Crystal  Symmetry  Case  Functional  Remark  Result
sapphire (Al2O3)  -  hydrogen interstitial defect adjacent to aluminum-site hafnium (H_i–Hf_Al), charge -1, spin 1/2, about C1 symmetry, nucleus: Al with 6 O at 1.83 to 2.00 Å, 2.89 Å from the atom with the most spin  PBEsol on HSE06 geometries  the isotropic part lacks core polarization  isotropic ²⁷Al hyperfine coupling a 43.5 MHz; axial ²⁷Al hyperfine coupling b (A∥ = a + 2b) 0.41 MHz
amorphous In-Ga-Zn oxide (In:Ga:Zn = 1:2:1)  -  Zn atom (bonded to 4 O; 3.65 Å from the defect) at an O vacancy (charge +2; the missing O was bonded to 2 Ga and 1 Zn; nearest metals Zn at 2.1 Å, Ga at 2.3 Å, Ga at 2.9 Å, Ga at 3.0 Å and Zn at 3.7 Å)  r2SCAN meta-GGA  not checked against measurements; a learned potential made the glass; without the cell's charged background, about 0.2 eV higher per unit of positive charge; with the core hole its sign may differ  initial-state Zn 1s binding-energy shift (relative to its element's mean in the defect-free film) -0.38 eV; initial-state Zn 1s binding-energy shift (relative to the same atom without the defect) -0.20 eV
bare Mo(110) slab  -  surface Mo atom (bonded to H and 10 Mo, and to C of the adsorbate; level with the adsorbate-free surface's top heavy atom) beside intact adsorbed CH2, areal coverage of 0.89 per square nanometer  RPBE ΔSCF on r2SCAN+rVV10 geometries  -  core-level Mo 3d5/2 binding energy (from the Fermi level, calibrated to one measured line) 227.86 eV; core-level Mo 3d5/2 binding-energy shift (relative to the substrate's own line) -0.04 eV
Al  Fm-3m  Ir dissolved  PBEsol on r2SCAN geometries  the same calculation in r2SCAN missed its lab check on differences between solutes  equilibrium activation energy of diffusion by vacancies, from its most stable site 2.25 eV